{"formula": "AlNi", "sg": "Pm-3m, cubic", "case": "free-standing (110) nanofilm (thickness 0.61 nm), 3 atomic layers thick, top surface covered by an ordered nitrogen overlayer at 8.6 atoms nm⁻², T = 300 K, current ∥ [001]", "xc": "RPBE on rescaled r2SCAN geometries", "remark": "not checked against measurements", "ballistic conductance per width [G₀/nm]": 5.32, "ballistic conductance per cross-sectional area [×10¹⁵ S/m²]": 0.667, "ratio to the bulk's ballistic conductance per area": 0.690, "ratio to the bulk's conductivity (at the same constant relaxation time)": 0.373, "ratio to the clean film's ballistic conductance (along the same crystal direction)": 0.576}
{"formula": "MoO2Br adsorbed on Mo/N-terminated β-Mo2N(001)", "xc": "r2SCAN+rVV10//rev-vdW-DF2", "remark": "the same calculation in rev-vdW-DF2 missed its lab check on binding energies", "harmonic free energy of adsorption at 10 Pa (200 °C) [eV]": -4.31, "harmonic free energy of adsorption at 10 Pa (300 °C) [eV]": -4.00, "harmonic free energy of adsorption at 10 Pa (400 °C) [eV]": -3.70}
{"formula": "low-density a-InGaZnO4 (ρ = 4.75 g/cm³)", "case": "O atom (bonded to 3 In and 1 Zn; 2.90 Å from the defect) at an O vacancy (charge 0; the missing O was bonded to 2 In and 1 Ga; nearest metals In at 1.5 Å, Ga at 1.9 Å, Zn at 3.0 Å, In at 3.1 Å and Ga at 3.4 Å)", "xc": "r²SCAN", "remark": "such values missed their lab check; a learned potential made the glass; includes a lasting rearrangement of the glass; the sign means little, as η is near 1", "quadrupole coupling C_Q of ¹⁷O [MHz]": 2.39, "field-gradient asymmetry η": 0.92}
{"formula": "B2H6/freestanding 1L-MoS2 with V_S in the top S plane at a concentration of 1 per 16 sites of that plane", "case": "molecular adsorbate, areal density 0.72 nm⁻²", "xc": "rev-vdW-DF2//r2SCAN+rVV10", "remark": "not checked against measurements", "adsorption energy (negative if bound) [eV]": -0.27}
{"formula": "clean TiN (100) facet", "case": "reaction Mo(NtBu)2(NMe2)2 → Mo(NtBu)2(NMe2)* + NMe2* (Mo(NtBu)2(NMe2)2 = bis(tert-butylimido)bis(dimethylamido)molybdenum) at a full inhibitor layer of butanal (bound by butanal → C4H7O* + ½ H2; 5.6 per nm²), less one molecule per cell,, surface cell area 1.78 nm², p = 10 Pa", "xc": "transition-state theory on r2SCAN+rVV10", "remark": "not checked against measurements; an unconfirmed saddle; with estimated vibrations", "log10 of the prefactor of the reaction from the adsorbed state in s⁻¹ (250 °C)": 8.6, "log10 of the rate constant of the reaction from the adsorbed state in s⁻¹ (250 °C)": -11.5}
{"formula": "HBr adsorbed on bare Ru(0001)", "case": "coverage 0.99 per nm², intact", "xc": "vdW-DF2", "remark": "at best metastable, as a reacted form is lower in r2SCAN+rVV10", "shortest bond from adsorbate Br to surface Ru [Å]": 2.93}
{"formula": "alpha-Ta", "case": "r2SCAN lattice parameters and atomic positions", "xc": "GGA-PBEsol", "ballistic conductance per area (across the (001) plane) [×10¹⁵ S/m²]": 1.81, "ballistic conductance per area (across the (110) plane) [×10¹⁵ S/m²]": 1.76, "ballistic conductance per area (across the (111) plane) [×10¹⁵ S/m²]": 1.76}
{"formula": "amorphous mixed oxide of indium, gallium and zinc in the atomic proportions 1:1:4", "case": "Zn atom (bonded to 4 O at 1.94 to 2.03 Å), sample 2, generated by quenching, no defect introduced", "xc": "r²SCAN", "remark": "such values missed their lab check; a learned potential made the glass", "quadrupole coupling C_Q of ⁶⁷Zn [MHz]": 24.6, "field-gradient asymmetry η": 0.30}